DFT results

crystal, symmetry, functional, ΔEf [eV atom⁻¹]
Ba3ZnAl2Si3, "P-62m, hexagonal", r2SCAN+rVV10, -0.49